{"compound": "diffusion of the pair of substitutional Ag and a vacancy on Ru sites along the Σ3 (112)[1-10] symmetric tilt grain boundary in CsCl-type RuAl", "method": "DFT (PBEsol)", "remark": "not checked against measurements", "defect segregation energy, E_seg, from the RuAl bulk to the boundary (negative for attraction) [eV]": -0.71}